Computed values

When the reaction Rh(Me-amd)(CO)2* → Rh(CO)2* + Me-amd* on Rh(111) precovered with 1.9 Me-amd per nm² (1.57 nm² cell, Me-amd: N,N'-dimethylacetamidinate) is calculated with rev-vdW-DF2 (remark: this method missed its lab check on clean surfaces' barriers; the saddle has no imaginary mode on a rigid slab; the saddle is mainly another motion than the bond's breaking; it binds differently on the clean surface), the coverage-induced shift of the transition-state energy from its clean-surface value, both relative to the gas phase is 0.03 eV.